Crystal  Symmetry  Functional  Formation energy per atom [eV per atom]
GaAl3N3As  R3m  vdW-DF3-opt1  -0.8